First-principles data

Crystal; Theory; Remark; Thermodynamic threshold (T = 0 K) [eV]
gas-phase ion-pair formation e⁻ + Zr(CH2SiMe3)Cl3 → ZrCl3⁻ + CH2SiMe3⁺ (rearranged) + e⁻; B2GP-PLYP-D3(BJ)//ωB97X-D3(BJ); "not checked against measurements; a ground state's spin is unsure; spin-contaminated"; 8.42
gas-phase ion-pair formation e⁻ + PH2Me → PH2⁻ + CH3⁺ + e⁻; PBE0-D3(BJ)//ωB97X-D3(BJ); not checked against measurements; 11.81
gas-phase dissociative electron attachment e⁻ + B(OiPr)3 → B(OiPr)2⁻ + OiPr; B2GP-PLYP-D3(BJ)//ωB97X-D3(BJ); not checked against measurements; 5.45
gas-phase dissociative ionization e⁻ + Se(NEtMe)(OH) → Se(OH)⁺ + NEtMe + 2 e⁻; ωB97M-V//ωB97X-D3(BJ); not checked against measurements; 11.32